Simulation summary

- I2Li4Se2Sr [P4/mmm], [110] axis strained uniaxially by -1%: RPBE CBM effective mass 0.54 mₑ
- B2InN2P [Cm]: DFT (LDA) (remark: doubtful) CBM effective mass 0.40 mₑ
- GeHfO8PbSi [Imm2]: DFT-PBEsol CBM effective mass 0.22 mₑ
- InGaS2 [P-6m2]: r²SCAN+rVV10 CBM effective mass 0.19 mₑ
- BiLiO2 [R-3m]: r²SCAN+SOC CBM effective mass 0.40 mₑ
- HfO6Sr2Ti [Amm2]: DFT (r2SCAN) CBM effective mass 1.91 mₑ
- Br4CuNa3 [P-43m]: DFT-PBE CBM effective mass 0.35 mₑ
- HfSiGeO6 [P2]: TPSS CBM effective mass 0.65 mₑ
- AlGaIn2O6 [Cm]: DFT (LDA) CBM effective mass 0.22 mₑ
- CsH2O4P [P2_1/m], applied [001]–[010] shear of +3.38%: LAK CBM effective mass 0.46 mₑ
- Ga4Al4P3As5 [Pm]: DFT (r2SCAN) CBM effective mass 0.19 mₑ
- Ge3O9Sb2, isolated sheet, in-plane uniaxial ε = +0.5%, ⊥ shortest lattice translation: DFT (LDA) CBM effective mass 5.55 mₑ
- CdZnSe2 [P-4m2]: DFT (r2SCAN) CBM effective mass 0.11 mₑ
- ordered HfSe1.5S0.5, isolated sheet, +0.8% uniaxial strain along the shortest lattice vector: revTPSS CBM effective mass 0.33 mₑ
- Mo2SeTe7W2 [P3m1]: DFT-PBE CBM effective mass 0.56 mₑ
- Ge2Sc2Se5 [P-3m1]: GLLB-SC CBM effective mass 0.28 mₑ